ωB97M-V//ωB97X-D3(BJ) predicts that the gas-phase reaction SiBr4 + (CH3)3CNH2 → SiBr3NHC(CH3)3 + HBr has a Eckart tunneling factor at the highest transition state (100 °C) of 1, a Eckart tunneling factor at the highest transition state (200 °C) of 1, a Eckart tunneling factor at the highest transition state (300 °C) of 1 and a Eckart tunneling factor at the highest transition state (400 °C) of 1.

ωB97M-V//ωB97X-D3(BJ) predicts that the gas-phase protolysis Pt(acac)2 + (CH3)3CNH2 → Pt((CH3)3CNH)(acac) + Hacac (Hacac: acetylacetone (enol), acac: acetylacetonate) has a Eckart tunneling factor at the highest transition state (100 °C) of 1, a Eckart tunneling factor at the highest transition state (200 °C) of 1, a Eckart tunneling factor at the highest transition state (300 °C) of 1 and a Eckart tunneling factor at the highest transition state (400 °C) of 1.

ωB97M-V//ωB97X-D3(BJ) gives the gas-phase reaction of Rh(hfac)(CO)2 with HCl to give RhH(hfac)Cl(CO)2 (hfac: hexafluoroacetylacetonate) a Eckart tunneling factor at the highest transition state (100 °C) of 1.5, a Eckart tunneling factor at the highest transition state (200 °C) of 1.3, a Eckart tunneling factor at the highest transition state (300 °C) of 1.2 and a Eckart tunneling factor at the highest transition state (400 °C) of 1.1.

ωB97M-V//ωB97X-D3(BJ) (ωB97X-V for some structures) predicts that the gas-phase oxidative addition Ru(cymene) + H2S → RuH(cymene)(SH) (cymene: p-cymene) has a Eckart tunneling factor at the highest transition state (100 °C, triplet path) of 1, a Eckart tunneling factor at the highest transition state (200 °C, triplet path) of 1, a Eckart tunneling factor at the highest transition state (300 °C, triplet path) of 1 and a Eckart tunneling factor at the highest transition state (400 °C, triplet path) of 1.

ωB97M-V//ωB97X-D3(BJ) predicts that the gas-phase oxidative addition Rh(hfac)(CO) + CH4 → RhH(hfac)(CH3)(CO) (hfac: hexafluoroacetylacetonate) has a Eckart tunneling factor at the highest transition state (100 °C) of 1, a Eckart tunneling factor at the highest transition state (200 °C) of 1, a Eckart tunneling factor at the highest transition state (300 °C) of 1 and a Eckart tunneling factor at the highest transition state (400 °C) of 1.

ωB97M-V//ωB97X-D3(BJ) predicts that the gas-phase oxidative addition RhCl(PF3) + H2S → RhH(SH)Cl(PF3) has a Eckart tunneling factor at the highest transition state (100 °C, singlet path) of 1, a Eckart tunneling factor at the highest transition state (200 °C, singlet path) of 1, a Eckart tunneling factor at the highest transition state (300 °C, singlet path) of 1 and a Eckart tunneling factor at the highest transition state (400 °C, singlet path) of 1.

ωB97M-V//ωB97X-D3(BJ) predicts that the gas-phase reaction Hf(N(CH3)2)3Cp + SiH(NH2)3 → HfH(N(CH3)2)3 + Si(NH2)3(cyclo[CHCHCHCHCH]) (second reactant: a molecular model of a hydride on nitride; surface modeled: silicon nitride) (remark: another of the model's groups binds in the highest saddle, which may lie too low) has a Eckart tunneling factor at the highest transition state (100 °C) of 1, a Eckart tunneling factor at the highest transition state (200 °C) of 1, a Eckart tunneling factor at the highest transition state (300 °C) of 1 and a Eckart tunneling factor at the highest transition state (400 °C) of 1.